First-principles data

Formula	System	Theory	Remark	Result
tetragonal PbTiO3(001) film (space group P4mm) between two short-circuited RuO2-terminated SrRuO3(001) electrodes	21 cation planes thick, ending in PbO, cubic perovskite SrRuO3 strained to fit the film, abrupt single-domain model, planes counted from the interface that the polarization points away from	r2SCAN+rVV10	not checked against measurements	DOS at the Fermi level in cation layer 13 8e-08 per eV per cation; DOS at the Fermi level in cation layer 14 2.4e-06 per eV per cation; DOS at the Fermi level in cation layer 15 1.2e-06 per eV per cation; DOS at the Fermi level in cation layer 16 5.6e-05 per eV per cation; DOS at the Fermi level in cation layer 17 5.2e-05 per eV per cation; DOS at the Fermi level in cation layer 18 0.0018 per eV per cation
tetragonal PbTiO3(001) thin film (space group P4mm) with platinum (001) top and bottom electrodes shorted together	17 cation planes thick, ending in TiO2, at -1% biaxial strain, fcc Pt strained to fit the film, abrupt single-domain model, planes counted from the interface that the polarization points away from	r2SCAN+rVV10	not checked against measurements	DOS at the Fermi level in cation layer 13 0.00030 per eV per cation; DOS at the Fermi level in cation layer 14 0.00062 per eV per cation; DOS at the Fermi level in cation layer 15 0.016 per eV per cation; DOS at the Fermi level in cation layer 16 0.035 per eV per cation; DOS at the Fermi level in cation layer 17 0.28 per eV per cation